Calculations on the reaction O-Hf(NEt2)3* → O-Hf(NEt2)(NEtCHMe)* + HNEt2 (hydrogen transfer between ligands; following O-H* + Hf(NEt2)4 → O-Hf(NEt2)3* + HNEt2; the grafted Hf is bonded to one O and one OH of the surface) on α-cristobalite SiO2(101) with 4.9 single silanols per nm² (1.63 nm² cell) with r2SCAN+rVV10 (remark: not checked against measurements) yield an activation energy of 1.52 eV. With HSE06-D3(BJ)//r2SCAN+rVV10, we obtain for the reaction SiH4(g) + H* → SiH3* + H2(g) (exchange with a surface group; the molecule's Si atom gives one of its own H atoms to the leaving group, and takes the surface's) at a surface Si atom on H-covered Si(111) (1.15 nm² cell) (remark: not checked against measurements) an activation energy with respect to the adsorbed reactant of 2.41 eV, an ETS relative to separated reactants of 2.20 eV, a reverse reaction barrier relative to the adsorbed product state of 2.55 eV and a max(Ej − Ei) over all states i and later states j of the reaction path, including the desorbed state of 2.41 eV.